Computed values

Within r2SCAN + T-matrix, Ag$_{C}$ in zinc-blende carborundum (charge +3) (remark: not checked against measurements; the defect's scattering is probably a little low; a weak resonance can come from the cell's size) is found to have a phonon frequency at the scattering resonance of 2.2 THz.